Compound & Symmetry & Functional & Remark & Calculated bandgap energy [eV] \\
\hline
YPt$_{2}$GaSi & P4/nmm & BEEF-vdW & - & 0.00 \\
Ta$_{7}$Ir$_{6}$ & R$\bar{3}$m & DFT (PBEsol) & - & 0.00 \\
K$_{2}$TiBrCl$_{5}$ & I4mm & HSE06 hybrid DFT & - & 3.15 \\
Cs$_{2}$K$_{2}$Ta$_{3}$BiO$_{12}$ & Fmmm & DFT (PBEsol) & doubtful: the gap is so narrow that the bands may be crossed or inverted & 0.12 \\